trigonal NTa2 (P-3m1), freestanding 2.94 nm thick membrane with (0001) surface orientation, made, atomic layers: 18, termination: Ta on N (both faces), unrelaxed first interlayer spacing: 1.26 Å, temperature: 300 K, current direction: [1-100] by PBEsol on rescaled r2SCAN geometries (remark: not checked against measurements) → ballistic conductance per unit width at E − EF = -0.2 eV 23.5 G₀/nm, ballistic conductance per unit width at E − EF = -0.1 eV 21.0 G₀/nm, ballistic conductance per unit width at E − EF = +0.1 eV 21.6 G₀/nm, ballistic conductance per unit width at E − EF = +0.2 eV 22.1 G₀/nm
hydroxylated β-Ga2O3(010) with 5.8 terminal and 5.8 bridging OH per nm², etch step *Ga + *OH + HF(g) + H2O(g) → *Ga-F + H2O(g) + H2O(g) (HF turning OH into H2O, with H2O as the proton's relay), in-plane cell area of 1.37 nm² by r2SCAN+rVV10 → bond length d_Ga–F in the product for the bond formed in the reaction 1.87 Å
O interstitial near where Al2O3 meets the (0001) face of Al0.25Ga0.75N, 0.5 Å into the Al0.25Ga0.75N from interface 1, the Ga face, (0001), of Al0.25Ga0.75N against Al2O3, bonded to 1 Al + 3 Ga at charge +2, bonded to 1 Al + 2 Ga at charge -2 by HSE06 (remark: one site in one model; its depth differs with its charge; this method missed its lab check) → isotropic hyperfine coupling constant A_iso of the 14N nucleus with the most spin density, charge state -1 24.6 MHz
amorphous mixed oxide of indium, gallium and zinc in the atomic proportions 3:2:1, Ga atom (bonded to 5 O; 3.70 Å from the defect) at an O vacancy (charge 0; the missing O was bonded to 3 In and 1 Ga; nearest metals In at 1.9 Å, In at 2.1 Å, In at 2.4 Å, Ga at 2.4 Å and Ga at 3.7 Å) by LAK on r2SCAN geometries (remark: such values missed their lab check; a learned potential made the glass; it may ionize in a larger cell) → C_Q(⁷¹Ga) -22.7 MHz
Si–O bond-breaking step in the wet etching of SiO2 (modeled by the Si(OSiH3)2(OH)-OH cluster) by aqueous HF with H3PO4, 1 M pre-complexed etchant, +3 explicit H2O, associative route by r2SCAN-D4/SMD//B3LYP-D4 (remark: this method missed its lab check) → Gibbs energy of activation at 25 °C taken as the largest increase from the reactants or any preceding minimum 49.5 kJ/mol, per-bond log10 TST rate (rate in s⁻¹) for 1 M preassociated etchant at T = 25 °C 4.1
bare monoclinic HfO2(001), O atom (bonded to 2 O) of intact adsorbed O3, coverage 0.95 per nm² by r2SCAN on r2SCAN+rVV10 geometries (remark: the surface is metastable, as it has a lower form; at best metastable, as a reacted form is lower; a bond of the surface opens) → Bader atomic charge q(O) in the electronic ground state 0.02 e
hexagonal Si3Ti5 (P63/mcm), vacancy-mediated hafnium diffusion, substituting for Ti, as a complex with a vacant Ti site by optB86b-vdW on r2SCAN geometries (remark: not checked against measurements; a structure wasn't relaxed in its final electronic state) → Eb(solute–vacancy), with Eb > 0 for attraction 0.02 eV
cluster of 4 Pd atoms on a MoTe2 monolayer, adsorbed without reacting with the surface by r2SCAN+rVV10 (remark: this method missed its lab check; rests on an intact structure that is metastable against reacting with the surface) → relative energy of the upright or heaped isomer with respect to the flat-lying isomer -0.04 eV
I adsorbed on clean Si(111)-2×2 (adatom and rest-atom structure), 5.2 atoms/nm², cell area 1.53 nm² by HSE06//r2SCAN+rVV10 (remark: a rebuilt layer, which a real surface needn't reach; r2SCAN+rVV10 missed its lab check on level shifts) → shift of the vacuum level from the unmodified surface, relative to the potential deep in the slab 0.34 eV
homogeneous gas reaction in which BH2CH3 and SiH4 swap ligands to yield BH3 and SiH3CH3 by CCSD(T)//ωB97X-D3(BJ) (remark: not checked against measurements) → activation enthalpy at 298 K relative to the separated reactants on the singlet surface 75.9 kJ/mol
ordinary bond between two Si atoms near the boundary between SiO2 and Si0.5Ge0.5(001) epitaxially strained to Si, 1.6 Å into the Si0.5Ge0.5 from interface 1, total charge 0, reaction: Si-Si + NH3 → Si-NH2 + H-Si by HSE06 (remark: one path at one site in one model; the bonds that change differ from those named; an end point may not be fully relaxed; the start differs between HSE06 and r2SCAN; not checked against measurements) → Ea,fwd 2.66 eV, reaction energy 0.97 eV
uncovered, distorted (100) face of TaN in its cubic phase, surface Ta atom (bonded to 5 N, and to F of the adsorbate; 0.5 Å below the adsorbate-free surface's top heavy atom; one of 4 alike) beside reacted SF4 (split into S (on Ta) and 4 × F (on Ta)), coverage 0.65 × 10¹⁴ cm⁻² by r2SCAN ΔSCF on r2SCAN+rVV10 geometries (remark: its lab check passed, but had no case like this; the thin slab distorts; the surface is metastable, as it has a lower form; the slab is probably too thin, so it may be 0.4 eV off; its calibration, in a metal, may not carry over; other products may be lower) → EB(Ta 4f7/2) (EF = 0, calibrated to one experimental line) 24.43 eV
cubic AlIr (Pm-3m), yttrium substitutional on aluminum by r2SCAN → Bader charge on Y 1.59 e, Y magnetic moment 0 μB, V_rel 13.0 Å^3, shortest Y-Ir interatomic distance 2.71 Å, shortest Y-Al interatomic distance 3.03 Å
amorphous SiO2 with 4.1 F atoms/nm², C atom (bonded to 3 H and O) of intact adsorbed Hf(MeCp)2Me(OMe), coverage 0.69 × 10¹⁴ cm⁻² by r2SCAN ΔSCF on r2SCAN+rVV10 geometries (remark: not checked against measurements; one small patch, and a learned potential made the glass; the surface is metastable, as it has a lower form; partly dissociated, with a bond stretched by over 18%) → core-level C 1s binding-energy shift (relative to C bonded to 3 H and O in gaseous Hf(MeCp)2Me(OMe)) 0.49 eV, initial-state part of the C 1s shift (relative to C bonded to 3 H and O in gaseous Hf(MeCp)2Me(OMe)) 1.26 eV, final-state (screening) part of the C 1s shift (relative to C bonded to 3 H and O in gaseous Hf(MeCp)2Me(OMe)) -0.77 eV
GaP:C (F-43m, N_C = 3.9×10²⁰ cm⁻³, 1.56% of P sites), neutral dopants in a periodic supercell, undoped r2SCAN lattice parameters, without SOC by LAK on r2SCAN geometries (remark: the same calculation in HSE06 missed its lab check) → hole optical effective mass 0.482 m_0, unscreened plasma frequency 1.05 eV
cyclo[C(CH3)(SiH3)CHCHCHCH] adsorbed on Si-terminated HfSi(210) (axes b < c < a) by rev-vdW-DF2 → minimum adsorbate–surface Si–Hf distance 2.77 Å, nearest-neighbour distance from adsorbate Si to surface Si 2.83 Å, minimum adsorbate–surface H–Hf distance 1.97 Å, minimum adsorbate–surface C–Hf distance 2.63 Å, max. C-C bond length (adsorbate) 1.54 Å, C–Si bond length in the adsorbate 2.00 Å